Simulation summary

| compound | case | functional | remark | electron affinity [eV] |
|---|---|---|---|---|
| Bi2BrICl4 | free-standing 2D crystal | MS2 | doubtful | 4.15 |